Formula & Space group & Case & Functional & Remark & Result \\
\hline
MgV4O10 (magnesium vanadium oxide) & Amm2, no. 38 & - & MS-B86bl & - & mean density of states in a window of roughly ±0.4 eV centred on EF 0.188 states/eV per atom; spin polarization P close to the Fermi level 93.53 %; largest local spin magnetic moment μ_spin 0.876 μB \\
TaMo3S4Se4 & P1, no. 1 & - & BEEF-vdW & - & mean density of states in a window of roughly ±0.4 eV centred on EF 0.304 states/eV per atom \\
V2Te (vanadium telluride) & P4/nmm, no. 129 & N incorporated on the Te sublattice (N_Te), 1 in 8 & r2SCAN+SOC & - & mean density of states in a window of roughly ±0.4 eV centred on EF 0.737 states/eV per atom \\
Cu3Au-type VIr3 & - & - & PBEsol+SOC & - & mean density of states in a window of roughly ±0.4 eV centred on EF 0.712 states/eV per atom \\
Co3Si (cobalt silicide) & P6_3/mmc, no. 194 & Cd incorporated on the Co sublattice (Cd_Co), 1 in 18 & vdW-DF3-opt2 & - & mean density of states in a window of roughly ±0.4 eV centred on EF 1.288 states/eV per atom \\
NbWTi4Si2C8 & Pm & - & r2SCAN+SOC & - & mean density of states in a window of roughly ±0.4 eV centred on EF 0.296 states/eV per atom \\
Hf5Zr2C7 (hafnium zirconium carbide) & I4/mmm, no. 139 & N incorporated on the C sublattice (N_C) (next to 2 Hf and 4 Zr), 14.3% N & BEEF-vdW & - & mean density of states in a window of roughly ±0.4 eV centred on EF 0.151 states/eV per atom \\
LuPd2Si (lutetium palladium silicide) & Pnma, no. 62 & Bi incorporated on the Si sublattice (Bi_Si), 1 in 8 & r2SCAN & - & mean density of states in a window of roughly ±0.4 eV centred on EF 0.362 states/eV per atom \\
ZrAsS & C2/m, no. 12 & neutral N in an interstitial position (N_i), 30-atom cell & rMS-RPBEl & - & mean density of states in a window of roughly ±0.4 eV centred on EF 0.136 states/eV per atom \\
Mg5Au3 & P63/mcm & Cd substituting for Mg (8-fold site), 1 in 20 & HSE12 & doubtful & mean density of states in a window of roughly ±0.4 eV centred on EF 0.274 states/eV per atom \\
Co2Ni3Si10 (cobalt nickel silicide) & I4/mmm, no. 139 & Sb incorporated on the Si sublattice (Sb_Si) (site 3 of 3), 10% Sb & r2SCAN & - & mean density of states in a window of roughly ±0.4 eV centred on EF 0.268 states/eV per atom \\
intermetallic CrPt12Sn3 & P4/mmm, no. 123 & Ni incorporated on the Pt sublattice (Ni_Pt) (site 2 of 5), 1 in 24 & r2SCAN & - & mean density of states in a window of roughly ±0.4 eV centred on EF 0.661 states/eV per atom; spin polarization P close to the Fermi level 31.63 %; total magnetization of the cell 6.647 μB; largest local spin magnetic moment μ_spin 3.314 μB \\
ZrRh6Ge4 (zirconium rhodium germanide) & P-6m2, no. 187 & Sn incorporated on the Ge sublattice (Sn_Ge) (6-fold site), 8.33% Sn & PBEsol & - & mean density of states in a window of roughly ±0.4 eV centred on EF 0.480 states/eV per atom \\
SrPdSb (strontium palladium antimonide) & P6_3/mmc, no. 194 & (11-20) surface plane, 11.2 Å film & LDA & - & mean density of states in a window of roughly ±0.4 eV centred on EF 0.816 states/eV per atom \\
ordered HfS0.75Se0.75Te0.5 & P3m1, no. 156 & neutral missing Hf atom (V_Hf) (site 3 of 4), 36-atom cell & r2SCAN+D3(BJ) & - & mean density of states in a window of roughly ±0.4 eV centred on EF 0.102 states/eV per atom \\
Sr4Zn2AlSi5 & P-6m2 & neutral Sr interstitial, 36-atom cell & r2SCAN+D4 & - & mean density of states in a window of roughly ±0.4 eV centred on EF 0.338 states/eV per atom \\
Au4Cu3In & C2/m & - & r2SCAN & - & mean density of states in a window of roughly ±0.4 eV centred on EF 0.292 states/eV per atom \\
BaLa2Se3 (barium lanthanum selenide) & P-3m1, no. 164 & neutral missing Se atom (V_Se) (next to 3 Ba and 3 La), 24-atom cell & PBEsol & - & mean density of states in a window of roughly ±0.4 eV centred on EF 0.570 states/eV per atom \\
V10Ge7 (vanadium germanide) & P-31m, no. 162 & In incorporated on the Ge sublattice (In_Ge) (12-fold site), 1 in 14 & PBEsol & - & mean density of states in a window of roughly ±0.4 eV centred on EF 0.797 states/eV per atom \\
intermetallic Hf3Zr3MnSn2 & P-62m, no. 189 & As incorporated on the Sn sublattice (As_Sn), 25% As & rev-vdW-DF2 & - & mean density of states in a window of roughly ±0.4 eV centred on EF 1.007 states/eV per atom \\
Ti3SiGe2 & P6_3/mmc, no. 194 & Mn incorporated on the Ti sublattice (Mn_Ti) (next to 6 Ge), 1 in 18 & r2SCAN & - & mean density of states in a window of roughly ±0.4 eV centred on EF 0.367 states/eV per atom; spin polarization P close to the Fermi level 5.48 %; total magnetization of the cell 3.066 μB; largest local spin magnetic moment μ_spin 3.303 μB \\
intermetallic PtAu4 & I4/m, no. 87 & neutral antisite Au on the Pt sublattice (Au_Pt), 30-atom cell & r2SCAN+rVV10 & - & mean density of states in a window of roughly ±0.4 eV centred on EF 0.308 states/eV per atom \\
NbB2 (niobium diboride) & P-3m1, no. 164 & Cl incorporated on the B sublattice (Cl_B), 1 in 36 & PBEsol & - & mean density of states in a window of roughly ±0.4 eV centred on EF 0.338 states/eV per atom \\
TiHf4NbC6 (titanium hafnium niobium carbide) & P3m1, no. 156 & neutral C self-interstitial (C_i), 48-atom cell & r2SCAN+SOC & - & mean density of states in a window of roughly ±0.4 eV centred on EF 0.199 states/eV per atom \\
NbO-type molybdenum mononitride & - & - & r2SCAN-L & - & mean density of states in a window of roughly ±0.4 eV centred on EF 0.374 states/eV per atom \\
NaCl-type scandium monoselenide & - & - & r2SCAN-L & - & mean density of states in a window of roughly ±0.4 eV centred on EF 0.677 states/eV per atom \\
FrPbSb & C2/m & Bi substituting for Sb, 1 in 12 & PBEsol & - & mean density of states in a window of roughly ±0.4 eV centred on EF 0.225 states/eV per atom \\
D019 Fe3Ga & - & Na incorporated on the Ga sublattice (Na_Ga), 1 in 6 & HSE06 & - & mean density of states in a window of roughly ±0.4 eV centred on EF 0.343 states/eV per atom; spin polarization P close to the Fermi level -34.14 %; total magnetization of the cell 52.45 μB; largest local spin magnetic moment μ_spin 3.109 μB \\
intermetallic MgCu5Ga2 & P4/mmm, no. 123 & neutral missing Cu atom (V_Cu) (14-fold site), 32-atom cell & PBEsol & - & mean density of states in a window of roughly ±0.4 eV centred on EF 0.278 states/eV per atom \\
SnTiNb2S8 (tin titanium niobium sulfide) & C2, no. 5 & Bi incorporated on the Sn sublattice (Bi_Sn), 1 in 4 & rev-vdW-DF2 & - & mean density of states in a window of roughly ±0.4 eV centred on EF 0.435 states/eV per atom \\
CsCl-type TiRu & - & - & LDA & - & mean density of states in a window of roughly ±0.4 eV centred on EF 0.318 states/eV per atom \\
intermetallic Mg4IrZn & I4/mcm, no. 140 & Co incorporated on the Ir sublattice (Co_Ir), 1 in 8 & TM & - & mean density of states in a window of roughly ±0.4 eV centred on EF 0.425 states/eV per atom \\